Calculated properties

* hafnium molybdenum nitride (HfMoN2) in P-6m2, (11-20)-oriented surface, 8.9 Å slab: PBEsol surface energy 1.7 J/m^2
* Ni2YB2C(100) surface in I4/mmm, 7.1 Å slab: PET-OMat-S (machine-learned potential) surface energy 2.0 J/m^2
* ScHfCu2 in P4/mmm, (110) surface, 9.0 Å film: r2SCAN surface energy 1.6 J/m^2
* RhCo in P-6m2, (11-20) surface, 5.3 Å film: RPBE (remark: doubtful: it includes the strain energy of another functional's geometry) surface energy 2.3 J/m^2
* Nb2WMo in Cmmm, (010) surface, 9.1 Å film: WC (remark: doubtful: it includes the strain energy of another functional's geometry) surface energy 2.8 J/m^2
* Nb2AsP(010) surface in Imm2, 3.4 Å slab: PBE (remark: doubtful: it includes the strain energy of another functional's geometry) surface energy 1.8 J/m^2
* ZnHgSSe(11-20) surface in P3m1, 4.0 Å slab: SevenNet-l3i5 (machine-learned potential) surface energy 0.1 J/m^2
* Ag in Fm-3m, (111) surface, 7.2 Å film: PET-OMAD-S (machine-learned potential) surface energy 1.0 J/m^2; vs experimental value: Ag (Fm-3m): mean surface energy 1.14 J/m²
* MnFe5 in P2/m, (100) surface, 4.8 Å film: r2SCAN (remark: doubtful: it includes the strain energy of another functional's geometry) surface energy 2.9 J/m^2
* TiMnGa2 intermetallic in Pmmm, (110)-oriented surface, 8.8 Å slab: PBE (remark: doubtful: it includes the strain energy of another functional's geometry) surface energy 1.2 J/m^2
* SrAg2Hg intermetallic in Cmcm, (001)-oriented surface, 7.5 Å slab: RPBE (remark: doubtful: it includes the strain energy of another functional's geometry) surface energy 0.7 J/m^2
* L12 TiNi3 in Pm-3m, (111) surface, 8.2 Å film: r2SCAN+rVV10 (remark: doubtful: it includes the strain energy of another functional's geometry) surface energy 2.7 J/m^2
* PdSeS in Pca21, (100) surface, 11.5 Å film: PBE (remark: doubtful: it includes the strain energy of another functional's geometry) surface energy 0.5 J/m^2
* Mg2SSe(11-20) surface in R3m, 4.1 Å slab: r2SCAN (remark: doubtful: it includes the strain energy of another functional's geometry) surface energy 0.5 J/m^2
* β-PbLi(110) surface, 12.4 Å slab: PBEsol surface energy 0.5 J/m^2
* WC-type MoN(11-20) surface in P-6m2, 4.3 Å slab: r2SCAN (remark: doubtful: it includes the strain energy of another functional's geometry) surface energy 2.2 J/m^2
* BaScGa8 intermetallic in C2/m, (010)-oriented surface, 6.9 Å slab: PBEsol surface energy 0.7 J/m^2
* Nb2CN(11-20) surface in P3m1, 6.5 Å slab: PET-OMat-S (machine-learned potential) surface energy 1.4 J/m^2
* Cd2P3I(001) surface in C2/c, 11.1 Å slab: r2SCAN surface energy 0.7 J/m^2
* zinc tin oxide (ZnSnO3) in C2/m, (100)-oriented surface, 12.6 Å slab: MACE-MPA-0+D3(BJ) (machine-learned potential) surface energy 0.9 J/m^2
* Ti4CS(100) surface in I-4m2, 6.7 Å slab: RPBE (remark: doubtful: it includes the strain energy of another functional's geometry) surface energy 1.0 J/m^2
* sodium molybdenum sulfide (NaMo3S3) in P63/m, (0001)-oriented surface, 11.1 Å slab: PBE surface energy 1.0 J/m^2
* W2GeSi3(010) surface in Amm2, 9.2 Å slab: PET-MAD-S 1.6 (machine-learned potential) surface energy 2.0 J/m^2
* GeSi2N4(010) surface in P21/m, 4.4 Å slab: PBE+D3(BJ) (remark: doubtful: it includes the strain energy of another functional's geometry) surface energy 2.9 J/m^2